DFT results

Ag2CaO4 (I41/a) by GGA-PBEsol -> lowest ω_opt(Γ) (< 0 if imaginary) 127.9 1/cm, κ_l,avg (300 K) 10.44 W m⁻¹ K⁻¹, lattice contribution to the thermal conductivity normal to the c axis at 300 K 9.981 W m⁻¹ K⁻¹, lattice contribution to the c-axis thermal conductivity at 300 K 11.37 W m⁻¹ K⁻¹, isotopically pure lattice thermal conductivity κ_pure at 300 K, averaged over x, y and z 10.52 W m⁻¹ K⁻¹
SrNi2Si2N (I4/mmm), +3% uniaxial strain along [100], other dimensions held by MACE-MPA-0 (machine-learned potential) -> lowest ω_opt(Γ) (< 0 if imaginary) 105.1 1/cm
MoNiAl2 (Fm-3m), +2% biaxial strain in the (001) plane by GGA-PBEsol -> lowest ω_opt(Γ) (< 0 if imaginary) 168.8 1/cm, phonon-limited in-plane resistivity ρ_ab at 300 K 48.05 μΩ-cm, phonon-limited electrical resistivity ρ_c at 300 K 57.87 μΩ-cm, electron-phonon coupling parameter 1.444, electronic mean free path at T = 300 K 1.624 nm
tetragonal LaW2Si2C (P4/mmm) by HSE -> lowest ω_opt(Γ) (< 0 if imaginary) 119.6 1/cm
orthorhombic Y2NiZnSi2 (Pmm2), at 10 GPa by r²SCAN (remark: doubtful: the cell's symmetry or starting geometry may have kept it from a lower structure) -> lowest ω_opt(Γ) (< 0 if imaginary) 125.3 1/cm
tetragonal BaIrRhC2 (I-4m2) by PET-OMat-S (machine-learned potential) -> lowest ω_opt(Γ) (< 0 if imaginary) 47.28 1/cm
rutile-type ZrO2 (P42/mnm), at 4 GPa by r²SCAN -> lowest ω_opt(Γ) (< 0 if imaginary) 98.15 1/cm, κ_l,avg (300 K) 20.43 W m⁻¹ K⁻¹, lattice contribution to the thermal conductivity normal to the c axis at 300 K 18.31 W m⁻¹ K⁻¹, lattice contribution to the c-axis thermal conductivity at 300 K 24.65 W m⁻¹ K⁻¹, isotopically pure lattice thermal conductivity κ_pure at 300 K, averaged over x, y and z 20.73 W m⁻¹ K⁻¹; vs experimental value: ZrO2 (phase not stated) at ambient pressure: thermal conductivity 0.0209 W/(cm K), thermal conductivity 1.97 W/(m K) (crucible material), thermal conductivity 1.98 W/(m K) (ceramic)
orthorhombic ordered GaP0.4As0.6 (Imm2) by GGA-PBEsol -> lowest ω_opt(Γ) (< 0 if imaginary) 65.81 1/cm
rhombohedral Sb2Se2Te (R3m), +2.4% uniaxial strain along [1-100], other dimensions held by r2SCAN+D3(BJ) -> lowest ω_opt(Γ) (< 0 if imaginary) 39.40 1/cm
Co2ZnSn (Fm-3m) by PET-OMat-S (machine-learned potential) -> lowest ω_opt(Γ) (< 0 if imaginary) 172.0 1/cm
K6Au2IBr3 (C2) by GGA-PBEsol -> lowest ω_opt(Γ) (< 0 if imaginary) 31.44 1/cm
tetragonal Cs2MoOBr5 (I4mm), on the lattice of Cs2MoOCl5 by HSE -> lowest ω_opt(Γ) (< 0 if imaginary) 16.29 1/cm
trigonal CuLuSe2 (P3m1) by PET-MAD-S 1.6 (machine-learned potential) -> lowest ω_opt(Γ) (< 0 if imaginary) 43.63 1/cm
Zr2MoPd (P4/mmm), on the lattice of Ta2MoPd by GGA-PBEsol -> lowest ω_opt(Γ) (< 0 if imaginary) 118.4 1/cm, phonon-limited in-plane resistivity ρ_ab at 300 K 23.23 μΩ-cm, phonon-limited electrical resistivity ρ_c at 300 K 21.28 μΩ-cm, electron-phonon coupling parameter 0.445, electronic mean free path at T = 300 K 6.982 nm
Nb3Al3Si2C4 (P-3m1) by GGA-PBEsol -> lowest ω_opt(Γ) (< 0 if imaginary) 39.72 1/cm
Li3VS3Se (R3m) by HSE -> lowest ω_opt(Γ) (< 0 if imaginary) 71.71 1/cm